DFT results

| compound | symmetry | case | theory | remark | result |
|---|---|---|---|---|---|
| 2H-AlN | - | Sc–Si defect pair (Sc_Al–Si_Al), charge 0, spin 1/2, about C1 symmetry, nucleus: N with 4 Al at 1.86 to 1.90 Å, 3.58 Å from the atom with the most spin | HSE | - | ¹⁴N Fermi contact hyperfine constant 35.9 MHz; ¹⁴N anisotropic hyperfine constant b (A∥ = a + 2b) 2.07 MHz; quadrupolar coupling constant CQ for nitrogen-14 -0.15 MHz; nuclear quadrupole coupling asymmetry η 0.78; spin density integrated over the atom's Voronoi cell 0.061 electrons; atomic s spin population ρs (PAW sphere) 0.011 electrons |
| amorphous ternary oxide containing indium and gallium in a mole ratio of 2 to 1 | - | In atom (neighbours O at 2.24, 2.24, 2.26, 2.28, 2.31 and 2.36 Å; H at 1.91 Å; nearest metal Ga at 3.33 Å; 1.91 Å from the defect) at an O vacancy holding one H (charge +1; as H on metal; the missing O was bonded to 4 In; nearest metals In at 2.0 Å, In at 2.3 Å, In at 2.4 Å, In at 2.5 Å and In at 3.3 Å) | LAK on r²SCAN geometries | such values missed their lab check, which had only other elements; a learned potential made the glass; includes a lasting rearrangement of the glass; the sign means little, as η is near 1 | ¹¹⁵In quadrupole coupling C_Q (eQV_zz/h) -125 MHz; asymmetry parameter of the nuclear quadrupole interaction 0.88 |
| corundum (Al₂O₃) | - | Ir on the Al site, charge -1, spin 1/2, about C1 symmetry, nucleus: Ir with 6 O at 2.04 to 2.27 Å, part of the defect and with the most spin | DD-PBE0 on HSE06 geometries | transition-metal guests' couplings missed their lab check; much of the isotropic part may be the PAW potential's error; the PAW potential made test molecules' isotropic parts too large; the orbital term is left out, and may be large; the isotropic part lacks core polarization | Fermi contact hyperfine coupling of ¹⁹³Ir -30.7 MHz |
| monoclinic HfO2 | P21/c | Sn on Hf's site next to Sn on Hf's site, charge +1, spin 1/2, about C1 symmetry, nucleus: O with 1 Sn at 2.17 Å and 2 Hf at 2.18 to 2.24 Å, with the most spin | r²SCAN on HSE06 geometries | in a test radical the isotropic part was over 25% off the all-electron value | ¹⁷O isotropic hyperfine coupling constant -73.1 MHz; axial component of the ¹⁷O hyperfine tensor, (A∥ − A_iso)/2 -92.5 MHz |
| hydrogen transfer from adsorbed SiH₃Br to the Si-terminated HfSi(210) surface (b < c < a setting) to form adsorbed SiH₂Br | - | - | optB88-vdW//rev-vdW-DF2 | not checked against measurements | energy of reaction with all species adsorbed separately 0.02 eV |
| reaction Ni(CH2CHCH2)(Cp)* → Ni(cyclo[CCHCHCHCH])(CH2CHCH2)* + H* on Ni-terminated δ-Ni2Si(100) (axes b < a < c) precovered with 3.8 Cl per nm² | - | A = 1.05 nm² | r²SCAN+rVV10//rev-vdW-DF2 | the same calculation in rev-vdW-DF2 missed its lab check on clean surfaces' barriers; the layer rearranges into a higher form than its reference, and a lower one may exist; it binds differently on the clean surface | TS energy shift, covered minus clean surface, gas-referenced 0.73 eV |
| diamond(001)-2×1 with H on all other surface sites | - | reaction H(g) + NH2* → NH* + H2(g) (abstraction by a radical) at a surface C atom, adjacent C-H group, surface supercell of 1.01 nm² | r²SCAN+rVV10 | not checked against measurements | binding energy before reaction (negative if bound) -0.11 eV; net reaction energy including product desorption, from separated reactants to separated products -0.38 eV; energy of reaction from isolated reactants to adsorbed products, before any product desorbs -0.44 eV; energy of desorption of the gaseous product 0.06 eV |
| amorphous In-Ga-Zn-O (In:Ga:Zn = 1:4:1) | - | Ga atom (bonded to 4 O; 3.11 Å from the defect) at interstitial H (charge +1; as a hydroxyl; nearest metals Ga at 2.3 Å, Zn at 2.4 Å, Zn at 2.4 Å, Ga at 2.7 Å and Ga at 3.0 Å) | r²SCAN | not checked against measurements; a learned potential made the glass; without the cell's charged background, about 0.2 eV higher per unit of positive charge; with the core hole its sign may differ | Ga 1s binding energy shift in the initial-state approximation, relative to the Ga mean in the pristine film 0.24 eV; initial-state Ga 1s core-level binding energy shift relative to the same atom in the defect-free structure 0.00 eV |
| rutile GeO2 (P42/mnm) with Ta on 4.17% of the Ge sites (1.5×10²¹ cm⁻³) | - | periodic array of neutral dopants, at the undoped r2SCAN lattice, no spin-orbit coupling | TASK on r²SCAN geometries | not checked against measurements | average energy of the spin-minority Ta d-derived level within the conduction band, referenced to the valence-band maximum 6.06 eV; bottom of the minority-spin Ta d level in the conduction band above the valence band edge 5.48 eV; top of the minority-spin Ta d-derived conduction-band states, measured from the valence band maximum 6.76 eV; filling fraction of the minority-spin Ta d level resonant with the conduction band 0.0 %; share on Ta of the minority-spin Ta d level in the conduction band 58 % |
| α-PdCl2(110) | - | top Pd atom (originally bonded to 4 Cl) carrying 1 Me2amd (the surface has 1 Cl fewer; Me2amd = N,N'-dimethylacetamidinate), 1.55 nm² cell | r²SCAN+rVV10 | - | Bader charge q of the palladium atom 0.71 e; Q_Bader(ligands, total) -0.13 e; outward shift of the Pd atom 0.80 Å; shortest bond distance from the Pd atom to the surface 2.31 Å; number of remaining Pd–surface bonds 3 |
| hexagonal Zr | P6₃/mmc | Co substituting for Zr at the I2 intrinsic stacking fault on (0001) | RPBE on r²SCAN geometries | not checked against measurements; a lower structure may be missing | segregation energy at the site closest to the fault plane (negative = bound) 0.066 eV; E_seg at the most stable site near the fault, negative for binding -0.130 eV |
| Ru(0001) surface with a monolayer of hydrogen adsorbed at fcc hollow sites | - | C atom (in a molecule with no bond to the surface; bonded to 3 H and Al; one of 2 alike) of intact adsorbed AlMe2(OiPr), 0.99 nm⁻² coverage | PBEsol ΔSCF on r²SCAN+rVV10 geometries | its lab check passed, but had no case like this; at best metastable, as a reacted form is lower | C 1s binding energy (referenced to the Fermi level, calibrated to one measured line) 283.00 eV |
| 3C-SiC | F-43m | Sn on the C site, defect charge +2, spin moment 2 μB, concentration 1·10²⁰ cm⁻³, neglecting scattering by free electrons and holes | r²SCAN + T-matrix and Boltzmann transport | this method missed its lab check on dopants that give free carriers; leaves out scattering by the defect's spin or reorientation; rough, as its electronic state depends on the k-points | average phonon-defect relaxation rate 1/τ at 2 THz, mass mismatch only 1.2 ns⁻¹; average phonon-defect relaxation rate 1/τ at 3 THz, mass mismatch only 10 ns⁻¹; average phonon-defect relaxation rate 1/τ at 4 THz, mass mismatch only 79 ns⁻¹; average phonon-defect relaxation rate 1/τ at 6 THz, mass mismatch only 300 ns⁻¹; average phonon-defect relaxation rate 1/τ at 8 THz, mass mismatch only 83 ns⁻¹; average phonon-defect relaxation rate 1/τ at 12 THz, mass mismatch only 73 ns⁻¹ |
| amorphous In-Ga-Zn oxide (In:Ga:Zn = 5:1:3) | - | O atom (of a hydroxyl; neighbours Ga at 1.87 Å (which has 4 O), In at 2.18 Å (5 O); H at 0.990 Å; 0.99 Å from the defect) at interstitial H (charge +1; as a hydroxyl; nearest metals In at 2.5 Å, Ga at 2.5 Å, Zn at 2.9 Å, In at 2.9 Å and In at 3.1 Å) | r²SCAN with a full core hole | such values missed their lab check; a learned potential made the glass; includes a lasting rearrangement of the glass | E_onset(with defect) − E_onset(without defect) for the same atom's O K-edge absorption 1.94 eV; E_centroid(with defect) − E_centroid(without defect) for the same atom's O K-edge absorption 1.32 eV |
| InAlP₂ (space group P-4m2) with 12.5% of the In atoms replaced by Be (1.4×10²¹ cm⁻³) | - | ordered-alloy model without spin-orbit coupling, periodic arrangement of neutral dopant atoms, undoped bulk r2SCAN cell dimensions | LAK on r²SCAN geometries | not checked against measurements | valence band maximum relative to the Fermi level in the undoped crystal with the same hole density and a uniform neutralising background 0.279 eV |
| surface reaction SiHCl₃* → SiHCl₂* + Cl* on the (111) face of NiSi with mixed Ni–Si termination and 1.9 preadsorbed OCH(CH3)CH2N(CH3)2 per nm² | - | 1.54 nm² cell, dmap: 1-dimethylamino-2-propoxide | harmonic transition-state theory on rev-vdW-DF2 | this method missed its lab check on clean surfaces' barriers; the layer has a lower arrangement that the search missed; any barrier to entering the layer is left out; the saddle is mainly another motion than the bond's breaking | log10 of the reactive uptake coefficient at 300 °C, excluding site blocking by the layer -5.0 |